compound, system, functional, remark, result
"TiN (100), bare", "inhibitor layer of acetone (bound by acetone → C3H5O* + ½ H2), 1.78 nm² cell", rev-vdW-DF2//r2SCAN+rVV10, r2SCAN+rVV10 missed its lab check on layers' densities and losses, "saturated surface coverage, with filling stopped when sites run out or the energy gain per further molecule is more than 0.5 eV below that of the first 3.4 molecules per nm²"
amorphous HfO2 surface with an OH density of 6.7 nm⁻², "inhibitor layer of hexafluoroacetylacetone (enol) (bound by Hhfac + OH* → C5HO2F6* + H2O), 1.19 nm² cell", HSE06-D3(BJ)//r2SCAN+rVV10, r2SCAN+rVV10 missed its lab check on layers' densities and losses; one patch of a glass that a learned potential made, "saturated surface coverage, with filling stopped when sites run out or the energy gain per further molecule is more than 0.8 eV below that of the first 2.5 molecules per nm²"